Relaxed structures from a DFT study of the step O-Hf(OMe)3* + H2S → O-Hf(OMe)2(SH)* + MeOH (earlier: Hf(OMe)4 monomer binds at O-H and loses OMe as MeOH) on α-cristobalite SiO2(101) with 4.9 single silanols per nm²

They can include metastable forms, forms that only their symmetry keeps from distorting, and reference structures, such as a clean host or a free molecule. Many lattices were held, and may come from another functional. Learned potentials proposed many of the starting structures, and made any amorphous part.

A slab (2 C, 22 H, 1 Hf, 66 O, 1 S and 32 Si atoms), relaxed in r2SCAN+rVV10 with the first 40 atoms held:
124
Lattice="12.8567 0 0 -2.0524 12.6918 0 0 0 22" pbc="T T F"
H 7.08 2.814 4.75
H 3.353 5.987 4.75
H -0.375 9.16 4.75
H 8.755 12.333 4.75
H 1.73 0.184 5.224
H 10.859 3.357 5.224
H 7.132 6.53 5.224
H 3.405 9.703 5.224
O 5.86 1.102 6.082
Si 6.589 2.542 6.105
O 2.133 4.275 6.082
Si 2.862 5.715 6.105
O 11.262 7.448 6.082
Si -0.866 8.888 6.105
O 7.535 10.621 6.082
Si 8.264 12.061 6.105
O 9.266 0.518 6.524
O 5.539 3.691 6.524
O 1.812 6.864 6.524
O 10.942 10.037 6.524
Si 2.254 0.294 6.593
O 0 2.816 6.648
Si 11.383 3.467 6.593
O 9.129 5.989 6.648
Si 7.656 6.64 6.593
O 5.402 9.162 6.648
Si 3.929 9.813 6.593
O 1.675 12.335 6.648
O 2.383 1.84 7.04
O 11.512 5.013 7.04
O 7.785 8.186 7.04
O 4.058 11.358 7.04
Si 5.232 0.017 7.095
Si 1.505 3.19 7.095
Si 10.634 6.363 7.095
Si 6.907 9.536 7.095
O 7.806 2.577 7.164
O 4.078 5.75 7.164
O 0.351 8.923 7.164
O 9.48 12.096 7.164
Si 9.106 1.718 7.605
O 10.408 2.675 7.618
Si 5.378 4.896 7.605
O 6.683 5.847 7.616
Si 1.647 8.062 7.597
O 2.953 9.017 7.618
Si 10.782 11.239 7.6
O -0.774 12.196 7.615
O 5.242 0.67 8.573
O 1.541 3.828 8.575
O 10.637 6.996 8.58
O 6.95 10.172 8.578
O 8.923 1.135 9.106
O 5.184 4.354 9.115
O 1.419 7.448 9.072
O 10.597 10.658 9.094
Si 4.58 0.413 10.02
O 0.073 2.161 9.973
Si 0.867 3.573 10.013
O 9.228 5.331 10.042
Si 10 6.758 10.042
O 5.527 8.468 9.971
Si 6.309 9.885 10.025
O 1.764 11.68 9.981
O -0.151 4.781 10.346
O 3.582 1.616 10.408
O 8.984 7.961 10.399
O 5.263 11.077 10.368
Si 9.417 1.336 10.638
Si 1.934 7.654 10.591
Si -1.746 10.869 10.617
Si 5.667 4.546 10.65
O 3.407 7.013 10.774
O -0.283 10.229 10.835
O 10.89 0.73 10.884
O 7.133 3.909 10.868
O 2.09 9.219 10.934
O 9.501 2.896 11.032
O -1.617 12.439 10.981
O 5.78 0.416 11.119
Si 12.442 1.111 11.114
O 5.782 6.099 11.092
O 11.184 6.781 11.142
Si 4.921 7.467 11.096
Si 1.267 10.603 11.099
O 2.012 3.577 11.154
Si 8.676 4.282 11.153
O 7.451 9.916 11.164
Si 3.349 2.755 11.548
Si -0.368 5.899 11.501
Si 8.808 9.102 11.547
Si 5.039 12.245 11.451
O 8.373 0.52 11.585
O 4.623 3.754 11.595
O 0.914 6.886 11.585
O 10.055 10.125 11.581
O 5.094 8.302 12.483
O 1.582 11.21 12.546
O -0.187 1.787 12.581
O 8.819 4.916 12.64
H 0.712 1.726 12.935
O -0.703 5.176 12.919
O 4.679 11.493 12.9
O 3.041 2.116 12.999
H -0.371 4.28 13.048
H 9.715 5.076 12.965
O 8.709 8.469 13.03
H 5.065 10.602 12.966
H 6.281 2.282 13.204
H 8.077 7.76 13.174
H 4.522 8.196 13.259
H 3.778 1.678 13.485
Hf 2.627 11.618 14.146
O 5.161 0.827 14.154
C 6.248 1.736 14.153
H 7.199 1.21 14.286
H 6.128 2.457 14.967
S 3.86 9.668 15.134
O 1.233 11.627 15.421
H -0.763 11.217 15.661
H 2.826 9.242 15.873
C 0.096 11.584 16.232
H -0.133 12.584 16.614
H 0.265 10.916 17.083

A slab (2 C, 22 H, 1 Hf, 66 O, 1 S and 32 Si atoms), relaxed in rev-vdW-DF2 with the first 40 atoms held:
124
Lattice="12.8567 0 0 -2.0524 12.6918 0 0 0 22" pbc="T T F"
H 7.08 2.814 4.75
H 3.353 5.987 4.75
H -0.375 9.16 4.75
H 8.755 12.333 4.75
H 1.73 0.184 5.224
H 10.859 3.357 5.224
H 7.132 6.53 5.224
H 3.405 9.703 5.224
O 5.86 1.102 6.082
Si 6.589 2.542 6.105
O 2.133 4.275 6.082
Si 2.862 5.715 6.105
O 11.262 7.448 6.082
Si -0.866 8.888 6.105
O 7.535 10.621 6.082
Si 8.264 12.061 6.105
O 9.266 0.518 6.524
O 5.539 3.691 6.524
O 1.812 6.864 6.524
O 10.942 10.037 6.524
Si 2.254 0.294 6.593
O 0 2.816 6.648
Si 11.383 3.467 6.593
O 9.129 5.989 6.648
Si 7.656 6.64 6.593
O 5.402 9.162 6.648
Si 3.929 9.813 6.593
O 1.675 12.335 6.648
O 2.383 1.84 7.04
O 11.512 5.013 7.04
O 7.785 8.186 7.04
O 4.058 11.358 7.04
Si 5.232 0.017 7.095
Si 1.505 3.19 7.095
Si 10.634 6.363 7.095
Si 6.907 9.536 7.095
O 7.806 2.577 7.164
O 4.078 5.75 7.164
O 0.351 8.923 7.164
O 9.48 12.096 7.164
Si 9.108 1.713 7.627
O 10.417 2.676 7.649
Si 5.379 4.891 7.627
O 6.693 5.848 7.648
Si 1.648 8.057 7.62
O 2.962 9.017 7.65
Si 10.782 11.234 7.622
O -0.764 12.196 7.647
O 5.243 0.677 8.587
O 1.544 3.84 8.586
O 10.637 7.009 8.591
O 6.955 10.18 8.59
O 8.914 1.116 9.135
O 5.172 4.339 9.147
O 1.404 7.432 9.102
O 10.576 10.643 9.122
Si 4.571 0.418 10.043
O 0.076 2.148 9.993
Si 0.858 3.581 10.031
O 5.523 8.456 9.992
Si 6.299 9.891 10.042
O 1.765 11.666 10.008
O 9.229 5.321 10.064
Si 9.99 6.768 10.061
O 3.549 1.621 10.423
O -0.186 4.785 10.356
O 8.949 7.969 10.416
O 5.229 11.084 10.371
Si 1.94 7.628 10.629
Si 9.431 1.313 10.675
Si 5.678 4.525 10.69
Si -1.739 10.847 10.651
O 3.415 6.957 10.8
O -0.277 10.167 10.848
O 10.906 0.676 10.915
O 7.146 3.859 10.896
O 2.132 9.201 10.983
O -1.566 12.423 11.024
O 9.551 2.882 11.074
O 5.822 6.087 11.144
Si 4.928 7.451 11.136
Si 1.273 10.58 11.137
O 5.769 0.446 11.163
Si 12.461 1.092 11.154
O 2.002 3.612 11.191
Si 8.693 4.264 11.193
O 11.175 6.816 11.179
O 7.433 9.945 11.207
Si -0.39 5.896 11.54
Si 5.024 12.242 11.488
O 8.377 0.508 11.644
Si 3.331 2.756 11.589
O 0.917 6.869 11.647
Si 8.788 9.103 11.592
O 10.054 10.121 11.641
O 4.63 3.741 11.659
O 5.083 8.306 12.529
O -0.175 1.782 12.631
O 1.556 11.194 12.601
O 8.825 4.903 12.694
O 4.654 11.463 12.936
H 0.736 1.721 12.989
O 2.998 2.103 13.044
H 9.734 5.05 13.023
O -0.758 5.152 12.957
H 5.019 10.548 12.971
H -0.418 4.247 13.081
O 8.682 8.456 13.082
H 8.053 7.726 13.214
H 4.514 8.176 13.318
H 6.285 2.306 13.351
H 3.745 1.663 13.541
O 5.124 0.818 14.225
Hf 2.597 11.595 14.217
C 6.221 1.724 14.287
H 7.173 1.184 14.431
H 6.08 2.423 15.128
S 3.859 9.656 15.211
O 1.188 11.594 15.487
H -0.838 11.256 15.679
H 2.812 9.195 15.934
C 0.028 11.591 16.276
H -0.174 12.606 16.661
H 0.154 10.907 17.133

A slab (2 C, 22 H, 1 Hf, 66 O, 1 S and 32 Si atoms), relaxed in PBEsol with the first 40 atoms held:
124
Lattice="12.8567 0 0 -2.0524 12.6918 0 0 0 22" pbc="T T F"
H 7.08 2.814 4.75
H 3.353 5.987 4.75
H -0.375 9.16 4.75
H 8.755 12.333 4.75
H 1.73 0.184 5.224
H 10.859 3.357 5.224
H 7.132 6.53 5.224
H 3.405 9.703 5.224
O 5.86 1.102 6.082
Si 6.589 2.542 6.105
O 2.133 4.275 6.082
Si 2.862 5.715 6.105
O 11.262 7.448 6.082
Si -0.866 8.888 6.105
O 7.535 10.621 6.082
Si 8.264 12.061 6.105
O 9.266 0.518 6.524
O 5.539 3.691 6.524
O 1.812 6.864 6.524
O 10.942 10.037 6.524
Si 2.254 0.294 6.593
O 0 2.816 6.648
Si 11.383 3.467 6.593
O 9.129 5.989 6.648
Si 7.656 6.64 6.593
O 5.402 9.162 6.648
Si 3.929 9.813 6.593
O 1.675 12.335 6.648
O 2.383 1.84 7.04
O 11.512 5.013 7.04
O 7.785 8.186 7.04
O 4.058 11.358 7.04
Si 5.232 0.017 7.095
Si 1.505 3.19 7.095
Si 10.634 6.363 7.095
Si 6.907 9.536 7.095
O 7.806 2.577 7.164
O 4.078 5.75 7.164
O 0.351 8.923 7.164
O 9.48 12.096 7.164
Si 9.109 1.716 7.624
O 10.416 2.674 7.638
Si 5.382 4.896 7.626
O 6.693 5.848 7.634
Si 1.647 8.059 7.613
O 2.959 9.016 7.639
Si 10.783 11.237 7.617
O -0.766 12.195 7.635
O 5.233 0.65 8.592
O 1.546 3.82 8.589
O 10.657 7.004 8.584
O 6.955 10.161 8.594
O 8.921 1.157 9.146
O 1.392 7.444 9.094
O 10.579 10.673 9.125
O 5.201 4.399 9.167
O 0.069 2.134 9.991
Si 0.861 3.557 10.03
O 9.216 5.31 10.007
Si 9.988 6.746 10.033
O 5.48 8.472 9.984
Si 6.298 9.877 10.045
O 1.727 11.683 10.049
Si 4.566 0.412 10.051
O -0.182 4.762 10.343
O 3.577 1.641 10.415
O 8.954 7.947 10.371
O 5.259 11.093 10.367
Si 1.892 7.642 10.628
Si 9.391 1.352 10.698
Si 5.646 4.604 10.726
Si 11.067 10.865 10.669
O 3.368 6.996 10.815
O -0.325 10.212 10.895
O 10.87 0.752 10.972
O 7.12 3.983 10.996
O 2.053 9.21 10.99
O 9.47 2.912 11.124
O -1.647 12.431 11.078
O 5.766 0.43 11.159
Si 12.433 1.126 11.181
O 1.992 3.586 11.195
Si 8.684 4.331 11.204
O 5.745 6.154 11.216
O 11.152 6.777 11.166
Si 4.864 7.521 11.158
O 7.424 9.892 11.211
Si 1.226 10.597 11.169
Si -0.408 5.866 11.519
Si 5.018 12.231 11.489
Si 3.338 2.757 11.587
O 0.877 6.858 11.633
Si 8.776 9.044 11.572
O 10.006 10.104 11.626
O 8.35 0.52 11.652
O 4.602 3.779 11.656
O 4.972 8.458 12.495
O -0.164 1.852 12.632
O 1.535 11.178 12.638
O 8.951 5.056 12.65
O -0.796 5.107 12.921
H 9.895 5.074 12.927
H 4.917 10.467 12.867
O 4.638 11.421 12.913
H 0.762 1.799 12.955
O 3.024 2.092 13.034
H -0.48 4.185 13.011
H 8.541 7.354 13.023
O 8.654 8.324 13.02
H 4.481 8.325 13.343
H 3.766 1.612 13.513
H 6.112 2.473 13.55
O 5.091 0.79 14.2
Hf 2.634 11.558 14.204
H 7.13 1.222 14.33
C 6.144 1.722 14.36
S 3.897 9.612 15.17
H 6.046 2.246 15.328
O 1.302 11.514 15.543
H 2.815 9.126 15.825
H -0.654 11.125 16.054
C 0.298 11.46 16.506
H 0.141 12.457 16.96
H 0.571 10.752 17.311
